First-principles data

According to GAM, Ba2Ta2Se2OF2 (I4/mmm) has a formation energy from the elements of -1.71 eV/atom. At the MACE-MPA-0 (machine-learned potential) level, Cu2Pd3Ge (#65) shows a formation energy from the elements of -0.29 eV/atom. According to hybrid DFT (HSE06), AlTi2LaC (#123) has a formation energy from the elements of -0.16 eV/atom. At the MS2 level, In2SiS (I-42d) (remark: doubtful: it includes the strain energy of another functional's geometry) shows a formation energy from the elements of -0.13 eV/atom. According to rSCAN, NbTa4CN4 (#156) (remark: doubtful: it includes the strain energy of another functional's geometry) has a formation energy from the elements of -1.16 eV/atom. At the r2SCAN-L level, CuAuSn (F-43m) shows a formation energy from the elements of -0.01 eV/atom. According to PET-OMat-S+D3(BJ) (machine-learned potential), Zn4CdS3Te2 (#44) has a formation energy from the elements of -0.60 eV/atom. According to PET-OMat-S (machine-learned potential), AgCuB2S2Se2 (#5) has a formation energy from the elements of -0.16 eV/atom. According to hybrid DFT (HSE06), CaMgSeS (Amm2) has a formation energy from the elements of -1.78 eV/atom. At the DFT (PBEsol) level, RhMoVTa (#216) shows a formation energy from the elements of -0.23 eV/atom. At the WC level, In2ZnTi (#123) shows a formation energy from the elements of -0.15 eV/atom. At the WC level, wolframite-type NbInO4 shows a formation energy from the elements of -2.34 eV/atom. According to hybrid DFT (HSE06), CaPdAuGa2 (I-4m2) (remark: doubtful: it includes the strain energy of another functional's geometry) has a formation energy from the elements of -0.67 eV/atom. According to optPBE-vdW, ordered SnSe0.5S1.5 (#166) has a formation energy from the elements of -0.46 eV/atom. At the MACE-MPA-0 (machine-learned potential) level, Zn4SSe3 (Cm) shows a formation energy from the elements of -0.74 eV/atom. According to r2SCAN+rVV10, GaHf4C2Se (#187) has a formation energy from the elements of -1.13 eV/atom. According to DFT (PBEsol), SnNiO2 (#194) (remark: not the ground state; doubtful) has a formation energy from the elements of -0.80 eV/atom. At the DFT-LDA level, WZr2N3 (#71) (remark: doubtful: it includes the strain energy of another functional's geometry) shows a formation energy from the elements of -1.78 eV/atom. At the PET-OMat-S (machine-learned potential) level, Ru3Ir (#221) shows a formation energy from the elements of 0.03 eV/atom. At the rVV10 level, STe2 (Fmmm) shows a formation energy from the elements of 0.15 eV/atom. At the PET-OMat-S (machine-learned potential) level, ordered Zr0.5Ti0.5V2 (#216) shows a formation energy from the elements of 0.06 eV/atom. At the WC level, AlGaCu2Se2S2 (#1) shows a formation energy from the elements of -0.62 eV/atom. According to MACE-MPA-0 (machine-learned potential), AgPdO2 (#12) has a formation energy from the elements of -0.39 eV/atom. According to MACE-MPA-0 (machine-learned potential), Ir7Hf (#225) has a formation energy from the elements of -0.39 eV/atom.